According to r2SCAN+rVV10, a C atom (bonded to 3 H and C) of intact adsorbed acetic acid on bare (010)-oriented β-Ga2O3 surface (surface coverage 0.73 nm⁻²) (remark: the surface is metastable, as it has a lower form; at best metastable, as a reacted form is lower; a bond of the surface opens) has a d_C-H of 1.09 Å, an internuclear distance of the carbon-carbon bond of 1.51 Å and a z − z(top heavy atom of the adsorbate-free surface) of 2.3 Å.
According to r2SCAN+rVV10, a C atom (bonded to H and 2 C; one of 3 alike) of intact adsorbed pyridine on bare α-Al2O3(1-102) (coverage 0.82 per nm²) has a d_C-H of 1.08 Å, a length of the shortest carbon–carbon bond of 1.38 Å, a maximum C–C bond length of 1.39 Å and a z − z(top heavy atom of the adsorbate-free surface) of 3.5 Å.
According to r2SCAN+rVV10, a C atom (in C2H5Al; bonded to 3 H and Al) of reacted AlMe3 (split into C2H5Al (on Ta), H (on Ta) and CH3 (on Ta)) on adsorbate-free Ta(110) (surface coverage 0.81 nm⁻²) (remark: other products may be lower) has a d_C-H of 1.09 Å, a d_C-Al of 1.96 Å and a z − z(top heavy atom of the adsorbate-free surface) of 4.1 Å.
According to r2SCAN+rVV10, a C atom (in C2H5OZn; bonded to 2 H, O and C) of the adsorbed product of the step O-ZnEt* + N2O → O-Zn(OEt)* + N2 (earlier: ZnEt2 binds at O-H and loses Et as C2H6) on hydroxyl-covered wurtzite-type ZnO(0001) bearing 5.6 bridge-bonded OH groups per square nanometer (surface coverage 0.92 nm⁻²) (remark: the slab has an unscreened polarization field; the product may have lower forms) has a d_C-H of 1.10 Å, a d_C-O of 1.40 Å, an internuclear distance of the carbon-carbon bond of 1.53 Å and a z − z(top heavy atom of the adsorbate-free surface) of 2.9 Å.